r2SCAN with HSE06 band edges predicts that Mg at the Cu position (Mg$_\text{Cu}$) in CuBO$_{2}$ (I-42d, no. 122) (optimal growth conditions for forming the defect) has a formation energy E$_{f}$ of the defect with charge +1 for a Fermi level at the top of the valence band of -0.17 eV and a formation energy E$_{f}$ of the defect with charge 0 for a Fermi level at the top of the valence band of 2.66 eV.
DFT (r2SCAN) predicts that TaCoP (Pnma) has a magnetic moment of 0.25 Bohr magnetons per atom.
DFT (r2SCAN) gives a neutral Ga-site vacancy (V$_\text{Ga}$) in CaGa$_{2}$O$_{4}$ (Pna2$_{1}$, no. 33) (4a position, fractional coordinates 0.09, 0.69, 0.67, gallium-rich environment) an unrelaxed formation energy E$_{f}$ of 10.42 eV and a change in net magnetic moment of 1 μB.
r2SCAN+rVV10 gives the (100) surface of C$_{8}$H$_{8}$BF$_{2}$LiN$_{2}$O$_{4}$ (P2$_{1}$/m, no. 11) (terminated by F (out of C$_{2}$F), with B, O$_{2}$F, 2 C, 2 H, 2 O, 2 H, 2 H, 2 C, Li, 2 C (out of C$_{2}$F) and C$_{2}$H$_{2}$ beneath) a F surface-atom displacement along the outward normal, referenced to the slab center of -0.01 angstrom.
r2SCAN with HSE06 band edges gives N on the Al site (N$_\text{Al}$) in Al$_{7}$BN$_{8}$ (Cm, no. 8) (Wyckoff site 4b, x = 0.26, y = 0.25, z = 0.51) (remark: further charges may be stable) a number of unpaired electrons in the +2 charge state of 0.00, a number of unpaired electrons in the +1 charge state of 1, a number of unpaired electrons in the 0 charge state of 0.00, a number of unpaired electrons in the -1 charge state of 1 and a number of unpaired electrons in the -2 charge state of 0.00.
r2SCAN with HSE06 band edges predicts that C on O's site in BaAg2O2 (I41/amd) has an acceptor level (0/-1) above E$_{v}$ of 2.27 eV, an acceptor level (0/-1) below E$_{c}$ of 0.79 eV, a double acceptor level (-1/-2) above E$_{v}$ of 2.70 eV and a double acceptor level (-1/-2) below E$_{c}$ of 0.36 eV.
hybrid DFT (HSE06) predicts that a F–Ge defect pair (F$_\text{i}$–Ge$_\text{Si}$) in diamond cubic Si (Fd-3m, no. 227) has a metastable acceptor level (0/-1) above E$_{v}$ of 0.37 eV and a metastable acceptor level (0/-1) below E$_{c}$ of 0.77 eV.
hybrid DFT (HSE06) predicts that Ce vacancy in CeSiO4 (I41/amd) has an acceptor level (0/-1) above E$_{v}$ of 1.31 eV, an acceptor level (0/-1) below E$_{c}$ of 1.87 eV, a double acceptor level (-1/-2) above E$_{v}$ of 1.34 eV, a double acceptor level (-1/-2) below E$_{c}$ of 1.84 eV, a transition level (-2/-4) above E$_{v}$ of 1.50 eV and a transition level (-2/-4) below E$_{c}$ of 1.68 eV.
r2SCAN+rVV10 gives the (201) surface of TlF (Pbcm, no. 57) (Tl-terminated, with F beneath) a Tl surface-atom displacement along the outward normal, referenced to the slab center of -0.06 angstrom.
DFT (r2SCAN) predicts that the (001) surface of Mo$_{8}$P$_{5}$ (Pm, no. 6) (P-terminated, with Mo beneath and, on the other side, Mo-terminated, with MoP beneath) has an average surface energy of the two slab faces of 2.01 J m-2 and an azimuthally averaged mean surface stress (tensile > 0) of 1.8 N/m.
r2SCAN+rVV10 with HSE06 band edges gives Li on Cd's site in HgCdSeS (R3m) (in the growth that favours it most) a defect formation energy E^f for a mid-gap Fermi level of 0.31 eV.
hybrid DFT (HSE06) predicts that V$_\text{B}$-mediated In$_\text{B}$ diffusion in BAs (F-43m, no. 216) (zinc-blende, charge state -3) (remark: The r2SCAN search in 216 sites also met a path whose top is at only about 3.4 eV) has a migration barrier for 3D diffusion of 4.03 eV and a max. E$_{TS}$ over solute jumps of 1.42 eV.
hybrid DFT (HSE06) predicts that an O–P defect pair (O$_\text{i}$–P$_\text{Si}$) in beta-Si$_{3}$N$_{4}$ (P6$_{3}$/m, no. 176) (remark: the host may rearrange around P_Si–O_i(-3)) has a transition level (-1/-3) above E$_{v}$ of 4.89 eV and a transition level (-1/-3) below E$_{c}$ of 0.89 eV.
hybrid DFT (HSE06) gives As at the Si position (As$_\text{Si}$) in La$_{2}$Si$_{2}$O$_{7}$ (P1, no. 1) (site 1a: 0.46 0.87 0.05) a transition level (+1/-1) above E$_{v}$ of 3.65 eV, a transition level (+1/-1) below E$_{c}$ of 2.51 eV, a transition level (-1/-3) above E$_{v}$ of 5.88 eV and a transition level (-1/-3) below E$_{c}$ of 0.28 eV.
r2SCAN+rVV10 with HSE06 band edges predicts that P at the Se position (P$_\text{Se}$) in As$_{2}$Se$_{3}$ (C2/m, no. 12) (Wyckoff position 4i (0.27, 0, 0.33), at the chemical potential limit that most favours the defect) has a defect formation energy E^f for a mid-gap Fermi level of 0.62 eV.
DFT (r2SCAN) predicts that the (100) surface of half-Heusler HfPdSn (terminated by half a plane of Pd, with HfSn beneath) has an E$_{surf}$ of 1.77 J m-2.
hybrid DFT (HSE06) gives a H–Sn defect pair (H$_\text{i}$–Sn$_\text{Hf}$) in monoclinic HfO$_{2}$ a metastable triple acceptor level (-2/-3) above E$_{v}$ of 4.34 eV and a metastable triple acceptor level (-2/-3) below E$_{c}$ of 1.35 eV.
DFT (r2SCAN) predicts that the (111) surface of VOs (Pm-3m, no. 221) (Os-terminated, with V beneath and, on the other side, V-terminated, with Os beneath) has an average surface energy of the two slab faces of 3.21 J m-2 and an azimuthally averaged mean surface stress (tensile > 0) of 2.2 N/m.
r2SCAN+rVV10 with HSE06 band edges predicts that C at the P position (C$_\text{P}$) in MgSnAsP (I2$_{1}$2$_{1}$2$_{1}$, no. 24) has an acceptor level (0/-1) above E$_{v}$ of 0.20 eV and an acceptor level (0/-1) below E$_{c}$ of 1.51 eV.
r2SCAN+rVV10 with HSE06 band edges gives Pb at the Bi position (Pb$_\text{Bi}$) in Bi$_{6}$WO$_{12}$ (R-3, no. 148) (optimal growth conditions for forming the defect) a formation energy E$_{f}$ of the defect with charge +1 for a Fermi level at the top of the valence band of -0.30 eV, a formation energy E$_{f}$ of the defect with charge 0 for a Fermi level at the top of the valence band of 0.98 eV and a formation energy E$_{f}$ of the defect with charge -1 for a Fermi level at the top of the valence band of 1.73 eV.
DFT (r2SCAN) gives a neutral Dy vacancy in Dy3InN (Pm-3m) (Dy-rich) an unrelaxed formation energy E$_{f}$ of 2.77 eV.
DFT (r2SCAN) gives a self-trapped hole in Lu$_{2}$Si$_{2}$O$_{7}$ (C2/m, no. 12) a self-trapping energy E$_{ST}$ of 0.83 eV, a level position above the VBM of 2.30 eV and a structural distortion energy ΔE$_{dist}$ of 1.47 eV.
DFT (r2SCAN) predicts that the (101) surface of KReO4 (I41/a) (ending in O over O, Re and O) has an energy of occupied surface states above the valence band maximum of 0.45 eV and a direction-averaged surface stress (tensile positive) of 0.1 N/m.
hybrid DFT (HSE06) predicts that the (100) surface of K$_{2}$AgBi (Cmcm, no. 63) (K-terminated, with AgBi beneath, from the bulk band edges) has an E$_{vac}$ − E$_{VBM}$ of 2.40 eV.
DFT (r2SCAN) gives the (110) surface of Pd$_{3}$Se (Cmcm, no. 63) (Pd-terminated, with Se beneath) a direction-averaged surface stress (tensile positive) of 0.9 N/m.
r2SCAN+rVV10 with HSE06 band edges predicts that a copper antisite on the magnesium site in tetragonal Cu2MgSiTe4 (I-42m) (in the growth that favours it most) has a defect formation energy E^f for a mid-gap Fermi level of -0.19 eV.
hybrid DFT (HSE06) gives the (120) surface of CaMgOS (Pca2$_{1}$, no. 29) (CaS-terminated, with MgO beneath, from the bulk band edges) an E$_{vac}$ − E$_{VBM}$ of 5.69 eV.
r2SCAN with HSE06 band edges gives Mg at the In position (Mg$_\text{In}$) in InAl$_{2}$P$_{3}$ (Cc, no. 9) an acceptor level (0/-1) above E$_{v}$ of 0.07 eV and an acceptor level (0/-1) below E$_{c}$ of 2.25 eV.
DFT (r2SCAN) gives the (11-20) surface of SrNbVO$_{6}$ (P3, no. 143) (O-terminated, with O and O beneath, from the bulk band edges) an E$_{vac}$ − E$_{VBM}$ of 8.03 eV.
r2SCAN+U predicts that a random alloy of LaV$_{0.5}$Sc$_{0.5}$O$_{3}$ (Pnma, no. 62) has a mean atomic volume of 12.8 Å³ per atom.
r2SCAN with HSE06 band edges predicts that F at the S position (F$_\text{S}$) in AgInS$_{2}$ (R-3m, no. 166) (optimal growth conditions for forming the defect) has a formation energy E$_{f}$ of the defect with charge +1 for a Fermi level at the top of the valence band of -0.33 eV and a formation energy E$_{f}$ of the defect with charge 0 for a Fermi level at the top of the valence band of 0.56 eV.
r2SCAN with HSE06 band edges gives Er at the Sr position (Er$_\text{Sr}$) in Sr(NO$_{3}$)$_{2}$ (Pa-3, no. 205) (reservoirs: phases into which the host would decompose) (remark: further charges may be stable) a defect formation energy E^f for a mid-gap Fermi level of 3.03 eV.